DFT-HSE06 gives the Sc₄FeTe (0 0 1) surface (C2/c) (film 7.6 angstroms in thickness) a density of states within about 0.2 eV of the Fermi level of 0.579 states/eV per atom.

DFT-HSE06 gives ZrFe₄Ge₂ (P4₂/mnm) a density of states within about 0.4 eV of the Fermi level of 0.386 states/eV per atom, a spin polarisation near the Fermi level of -39.69 % and a largest spin moment on one atom of 3.083 μB.

optPBE-vdW predicts that a substitutional lead impurity at the silver site (Pb_Ag) in Mg₂AgInSe₄ (Cm) (site fraction 1/4) (remark: doubtful: it includes the strain energy of another functional's geometry) has a substitution energy of 0.46 eV.

TM predicts that InGa₃N₂As₂ (P3m1) (remark: doubtful: it includes the strain energy of another functional's geometry) has a formation energy of 0.01 eV/atom.

DFT-PBEsol gives WRu₄Al₃ (I4/mmm) a density of states within about 0.4 eV of the Fermi level of 0.384 states/eV per atom.

DFT-PBEsol predicts that the ZrTaN₃ (1 0 0) surface (Pnma) (film 11.4 angstroms in thickness) has a surface energy of 1.31 J/m2.

DFT-HSE06 predicts that Ta₄Co₇RuAl₄ (P4̄3m) (remark: doubtful: it includes the strain energy of another functional's geometry) has an energy of mixing from TaCo2Al and TaRu2Al in the Fm-3m structure of 25.52 meV/atom.

DFT-HSE06 predicts that a neutral copper-site vacancy (V_Cu) in Ba₂CuBiO₆ (I4/mmm) (40-atom supercell, elemental reference states) (remark: doubtful: it includes the strain energy of another functional's geometry) has a formation energy of 5.67 eV.

TASK gives a two-dimensional structure of Bi₃SbS₂Te₄ (Pm) (1-layer-thick film) (remark: doubtful) an electron affinity of 3.89 eV.

HSEsol predicts that a two-dimensional structure of Hf₂VS₄Se₂ (C2/m) (1-layer-thick film) (remark: doubtful) has a computed band gap of 0.51 eV.

DFT-r2SCAN gives a substitutional nitrogen impurity at the carbon site (N_C) (site 4 of 5) in ordered Ta₀.₇₅Nb₀.₂₅C (R3̄m) (4.17% N doping) a lattice constant a of 3.157 Å, a lattice constant c of 61.93 Å, a mean distance from the doped site to its 6 nearest neighbours of 2.302 Å and a change in volume per atom of -0.040 %.

DFT-r2SCAN predicts that the HfTiCu₃ (1 0 0) surface (P4/nmm) (film 6.3 angstroms in thickness) has a density of states within about 0.2 eV of the Fermi level of 0.737 states/eV per atom.

r2SCAN+D3(BJ)-ATM gives Ge₃C (R3̄m) a density of states within about 0.2 eV of the Fermi level of 0.069 states/eV per atom.

PET-OMat-S+D3(BJ) (machine-learned potential) predicts that a two-dimensional structure of LaH₂Cl (R3̄m) (2L) has a cleavage energy of 0.29 J/m2.

r2SCAN+D3(BJ) predicts that In₂Al₅GaTe₄S₄ (Cm) has a volume of 27.0 Å³/atom.

vdW-DF-cx predicts that the HfCuGe₂ (1 0 0) surface (P4/nmm) (film 7.5 angstroms in thickness) has a density of states within about 0.2 eV of the Fermi level of 0.611 states/eV per atom.